Computed values

crystal; symmetry; system; functional; remark; result; experiment
Sn₈Ge₇Si; P3m1; +1.5% biaxial strain in (11-20), no Poisson relaxation; r2SCAN; -; "density of electronic states g(E) within roughly 0.4 eV on either side of the Fermi level 0.119 states/eV per atom; E_strained − E_unstrained 4.747 meV atom⁻¹; average in-plane stress (tensile positive) 1.857 GPa"; -
Al₄PtCo₂; R-3m; ordered R-3m structure with 50% unlike-atom pairs; BEEF-vdW; -; density of electronic states g(E) within roughly 0.4 eV on either side of the Fermi level 0.465 states/eV per atom; -
Ni₂Pt₇Cu₅W₂; I-42m; -; optB88-vdW; -; density of electronic states g(E) within roughly 0.4 eV on either side of the Fermi level 0.739 states/eV per atom; -
Cu3Co4Ni5; Pmm2; -; r2SCAN; -; "density of electronic states g(E) within roughly 0.4 eV on either side of the Fermi level 0.924 states/eV per atom; spin polarization near the Fermi level -68.68 %; highest spin magnetic moment among all atomic sites 2.010 μB"; -
Rh₂UGe₂; I4/mmm; -; r2SCAN; -; "density of electronic states g(E) within roughly 0.4 eV on either side of the Fermi level 0.768 states/eV per atom; spin polarization near the Fermi level 25.92 %; highest spin magnetic moment among all atomic sites 2.482 μB"; -
SnAlMn; P4/nmm; magnetic configuration: parallel; HSE06; -; "density of electronic states g(E) within roughly 0.4 eV on either side of the Fermi level 0.320 states/eV per atom; spin polarization near the Fermi level -35.69 %; highest spin magnetic moment among all atomic sites 3.475 μB"; -
AlGa₅N₃As₃; P3m1; -; PBEsol+D3; -; density of electronic states g(E) within roughly 0.4 eV on either side of the Fermi level 0.114 states/eV per atom; -
PbInZn₄Hf₆; I4/mmm; +1% (001) biaxial strain; r2SCAN; -; "density of electronic states g(E) within roughly 0.4 eV on either side of the Fermi level 0.694 states/eV per atom; E_strained − E_unstrained 1.547 meV atom⁻¹; average in-plane stress (tensile positive) 1.304 GPa"; -
Pd₂CeCaAs₂; Pmma; uniaxially strained by -2.4% along [001]; r2SCAN; -; "density of electronic states g(E) within roughly 0.4 eV on either side of the Fermi level 0.538 states/eV per atom; spin polarization near the Fermi level 42.27 %; highest spin magnetic moment among all atomic sites 0.748 μB"; -
monoclinic perovskite bismuth manganite; C2/c; spin-paired calculation; PBEsol; -; "density of electronic states g(E) within roughly 0.4 eV on either side of the Fermi level 1.041 states/eV per atom; energy relative to the FM-initialized state 1029 meV per Mn atom"; -
V₅B₆; Cmmm; +2.4% biaxial strain in (001), no Poisson relaxation; r2SCAN; -; "density of electronic states g(E) within roughly 0.4 eV on either side of the Fermi level 0.381 states/eV per atom; E_strained − E_unstrained 22.16 meV atom⁻¹; average in-plane stress (tensile positive) 16.32 GPa"; -
triiron tetraselenide; Fd-3m; -; HSE06; not the ground state; "density of electronic states g(E) within roughly 0.4 eV on either side of the Fermi level 0.264 states/eV per atom; spin polarization near the Fermi level 94.03 %; highest spin magnetic moment among all atomic sites 3.958 μB"; Fe3Se4 (monoclinic, pseudo NiAs type, C2/m): ordered moment 2.27 μB (powder, for Fe, 4.2 K, Fe(2) site, 4(i), neutron diffraction)
Sr₂N₂S; C2/c; in the Ca₂N₂S lattice; r2SCAN; -; density of electronic states g(E) within roughly 0.4 eV on either side of the Fermi level 0.526 states/eV per atom; -
Bi₉Cd₄Sr₉; Pbam; +2% (010) biaxial strain; MGGAC; -; density of electronic states g(E) within roughly 0.4 eV on either side of the Fermi level 0.287 states/eV per atom; -
WAl12; Im-3; -; optB88-vdW; -; density of electronic states g(E) within roughly 0.4 eV on either side of the Fermi level 0.330 states/eV per atom; -
Ge₃Si₂C; P3m1; -1% (10-10) biaxial strain; r2SCAN; -; "density of electronic states g(E) within roughly 0.4 eV on either side of the Fermi level 0.106 states/eV per atom; E_strained − E_unstrained 2.604 meV atom⁻¹; average in-plane stress (tensile positive) -2.280 GPa"; -
silicon ditelluride; Pa-3; -; optB86b-vdW; -; density of electronic states g(E) within roughly 0.4 eV on either side of the Fermi level 0.593 states/eV per atom; -
CuClI; P1; P1 order with 50% unlike pairs; PBEsol; -; "density of electronic states g(E) within roughly 0.4 eV on either side of the Fermi level 0.539 states/eV per atom; relative energy taking the P-1 atomic ordering with 54% unlike-species pairs as zero 9.722 meV atom⁻¹"; -
W₈Ta₂Nb; C2/m; -; r²SCAN+SOC; -; density of electronic states g(E) within roughly 0.4 eV on either side of the Fermi level 0.400 states/eV per atom; -
Sb₂AsTe; C2/m; +3% [010]/[100] shear strain; HISS; -; "density of electronic states g(E) within roughly 0.4 eV on either side of the Fermi level 0.477 states/eV per atom; E_strained − E_unstrained 2.013 meV atom⁻¹; shear stress σ_s 0.666 GPa"; -
V₆TeSe; P3; at a pressure of 12 GPa; HSE06; -; density of electronic states g(E) within roughly 0.4 eV on either side of the Fermi level 0.409 states/eV per atom; -
Ni₉Co₂Cr; P4/mmm; -; LDA; -; "density of electronic states g(E) within roughly 0.4 eV on either side of the Fermi level 1.446 states/eV per atom; spin polarization near the Fermi level -32.36 %; modulus of rigidity (Hill average) 118.1 GPa; Young's modulus (Voigt–Reuss–Hill average) 307.0 GPa; stiffness matrix element C11 355.3 GPa; stiffness matrix element C12 210.2 GPa"; -
MnF3; C2/c; spins parallel; r²SCAN-L; -; "density of electronic states g(E) within roughly 0.4 eV on either side of the Fermi level 0.148 states/eV per atom; spin polarization near the Fermi level 100 %; highest spin magnetic moment among all atomic sites 3.745 μB"; MnF3 (monoclinic, C2/c): ordered moment 4 μB (for Mn, neutron diffraction)
PtTiGe; P-43m; -; M11-L; -; density of electronic states g(E) within roughly 0.4 eV on either side of the Fermi level 0.543 states/eV per atom; -